When Sb2S2Se (R-3m) (P = 3 GPa) is calculated with HSE06+D3, the volume is 23.4 Å^3/atom.

We ran r²SCAN on ordered KNa0.5Li0.5ZnSe2 (C222) (remark: doubtful) and found that its reciprocal of the direction-averaged inverse hole effective mass is 0.935 mₑ.

When InS (Pnnm) (+0.5% biaxial strain in the (001) plane) is calculated with vdW-DF2, the ΔE vs. the undeformed cell is 0.217 meV per atom and the direction-averaged in-plane stress σip (positive for tension) is 0.321 GPa.

When Ir2WTi3 (P4/mmm) is calculated with LDA, the D(E) averaged from about 0.2 eV below to about 0.2 eV above EF is 0.716 states/eV per atom.